Computed values

amorphous SiO2/HfO2 with an oxide layer of 75% Al and 25% Mg was studied in DFT-r2SCAN (remark: a learned potential made the glass), where its Vth change equals 0.029 V, its thickness added by the inserted layer equals 1.82 Å and its per-cation energy referenced to the corresponding crystalline oxide equals 0.307 eV.

Within DFT-r2SCAN, amorphous SiO2/HfO2 with an oxide layer of 50% Al and 50% Be (remark: a learned potential made the glass) is found to have a Vth change of 0.257 V, a thickness added by the inserted layer of 1.53 Å and a per-cation energy referenced to the corresponding crystalline oxide of 0.467 eV.

Within DFT-r2SCAN, amorphous SiO2/HfO2 with an oxide layer of 75% Zr and 25% Gd (remark: a learned potential made the glass) is found to have a Vth change of -0.094 V, a thickness added by the inserted layer of 2.65 Å and a per-cation energy referenced to the corresponding crystalline oxide of 0.219 eV.

Within DFT-r2SCAN, a-SiO$_{2}$/a-HfO$_{2}$ (oxide layer: 50% Ga + 50% Nb) (remark: a learned potential made the glass) is found to have a Vth change of -0.053 V, a thickness added by the inserted layer of 2.76 Å and a per-cation energy referenced to the corresponding crystalline oxide of 0.173 eV.

a-SiO$_{2}$/a-HfO$_{2}$ (oxide layer: 75% Ti + 25% Pa) was studied in DFT-r2SCAN (remark: a learned potential made the glass), where its Vth change equals -0.045 V, its thickness added by the inserted layer equals 2.65 Å and its per-cation energy referenced to the corresponding crystalline oxide equals 0.120 eV.

Within DFT-r2SCAN, a-SiO$_{2}$/a-HfO$_{2}$ (oxide layer: 75% W + 25% Th) (remark: a learned potential made the glass) is found to have a Vth change of -0.375 V, a thickness added by the inserted layer of 4.10 Å and a per-cation energy referenced to the corresponding crystalline oxide of 0.203 eV.

a-SiO$_{2}$/a-HfO$_{2}$ (oxide layer: 50% Al + 50% B) was studied in DFT-r2SCAN (remark: a learned potential made the glass), where its Vth change equals 0.003 V, its thickness added by the inserted layer equals 2.06 Å and its per-cation energy referenced to the corresponding crystalline oxide equals 0.246 eV.

amorphous SiO2/HfO2 with an oxide layer of 75% Bi and 25% Th was studied in DFT-r2SCAN (remark: a learned potential made the glass), where its Vth change equals -0.613 V, its thickness added by the inserted layer equals 3.16 Å and its per-cation energy referenced to the corresponding crystalline oxide equals -0.107 eV.

Within DFT-r2SCAN, a-SiO$_{2}$/a-HfO$_{2}$ (oxide layer: 50% Al + 50% Nb) (remark: a learned potential made the glass) is found to have a Vth change of 0.032 V, a thickness added by the inserted layer of 2.68 Å and a per-cation energy referenced to the corresponding crystalline oxide of 0.207 eV.